First-principles data

Crystal & System & Method & Remark & Change in Fermi level penetration into the conduction band caused by the spin–orbit interaction (undoped host, rigid-band model, matched electron concentration) [eV] \\
\hline
GaSb (F-43m) with Se on 6.25% of the Sb sites (1.1×10²¹ cm⁻³) & periodic array of neutral dopants, at the undoped r2SCAN+rVV10 lattice & DFT (r2SCAN) & not checked against measurements & -0.006 \\